Computed values

Within BEEF-vdW, VSnS4 in Pmn21 is found to have a density of states N(E) averaged over approximately E$_{F}$ ± 0.4 eV of 0.463 states/eV per atom, a spin polarization near the Fermi level of 72.03 % and a largest on-site spin moment of 1.046 μ_B.